Simulation summary

NiPr2⁺ (rearranged structure) + WF5⁻ ion-pair channel of electron collisions with WF5(NiPr2) in the gas phase by B2GP-PLYP-D3(BJ)//ωB97X-D3(BJ) (remark: not checked against measurements) => thermochemical threshold Eth(0 K) 5.65 eV
gas-phase dissociative electron attachment e⁻ + SeMe(NHtBu) → Se(NHtBu) + CH3⁻ by B2GP-PLYP-D3(BJ)//ωB97X-D3(BJ) (remark: not checked against measurements) => thermochemical threshold Eth(0 K) 2.22 eV
gas-phase dissociative electron attachment e⁻ + Hf(OMe)3(OSiMe3) → Hf(OMe)2(OSiMe3)⁻ + OCH3 by ωB97M-V//ωB97X-D3(BJ) (remark: not checked against measurements) => thermochemical threshold Eth(0 K) 4.68 eV
the gas-phase ion-pair formation e⁻ + Ni(Me-amd)2 → Ni(Me-amd)⁺ + Me-amd⁻ + e⁻, Me-amd: N,N'-dimethylacetamidinato by ωB97M-V//ωB97X-D3(BJ) (remark: not checked against measurements) => thermochemical threshold Eth(0 K) 8.32 eV
gas-phase dissociative ionization e⁻ + PdMe2(PMe3) → PdMe2 + PMe3⁺ + 2 e⁻ by ωB97M-V//ωB97X-D3(BJ) (remark: not checked against measurements) => thermochemical threshold Eth(0 K) 9.07 eV
gas-phase dissociative ionization e⁻ + Hf(OMe)4(thf) → Hf(OMe)4⁺ + THF + 2 e⁻, thf: tetrahydrofuran by ωB97M-V//ωB97X-D3(BJ) (remark: not checked against measurements) => thermochemical threshold Eth(0 K) 9.72 eV
the gas-phase dissociative ionization e⁻ + Ti(OMe)4(NHMe2) → Ti(OMe)4⁺ + HNMe2 + 2 e⁻ by ωB97M-V//ωB97X-D3(BJ) (remark: not checked against measurements) => thermochemical threshold Eth(0 K) 9.47 eV
gas-phase dissociative ionization e⁻ + Ge(NH2)(dmamp) → Ge(NH2) + dmamp⁺ (rearranged) + 2 e⁻, dmamp: 1-dimethylamino-2-methyl-2-propoxo by ωB97M-V//ωB97X-D3(BJ) (remark: not checked against measurements) => thermochemical threshold Eth(0 K) 8.77 eV
gas-phase ion-pair formation e⁻ + La(SiMe3)Cl2 → La(SiMe3)Cl⁺ (rearranged) + Cl⁻ + e⁻ by r2SCAN-D4//ωB97X-D3(BJ) (remark: not checked against measurements) => thermochemical threshold Eth(0 K) 6.99 eV
gas-phase EI fragmentation pathway TiCl4(OH2) + e⁻ → TiCl3(OH2) + Cl⁺ + 2e⁻ by CCSD(T)//ωB97X-D3(BJ) (remark: not checked against measurements; some of this molecule's thresholds have a large triples correction) => thermochemical threshold Eth(0 K) 16.24 eV
gas-phase dissociative electron attachment e⁻ + SeMe(OtBu) → SeMe⁻ + OtBu by r2SCAN-D4//ωB97X-D3(BJ) (remark: not checked against measurements) => thermochemical threshold Eth(0 K) 0.48 eV
the gas-phase dissociative ionization e⁻ + Mg(OH)(acac) → Mg(acac) + OH⁺ + 2 e⁻, acac: acetylacetonato by B2GP-PLYP-D3(BJ)//ωB97X-D3(BJ) (remark: not checked against measurements) => thermochemical threshold Eth(0 K) 17.81 eV